Computed values

Calculations on the P_Se defect (site 1 of 2) in Cd5SSe2Te2 in Cm (1 in 6) with DFT (r2SCAN) yield a theoretical widest DOS gap near the Fermi level EF of 0.936 eV and a theoretical E_LUMO − E_HOMO of 0.000 eV.